DFT results

compound & space group & functional & atomic volume [Å³/atom] \\
\hline
rhombohedral yttrium copper aluminum germanide YCuAl4Ge2 & R-3m, No. 166 & PBEsol & 18 \\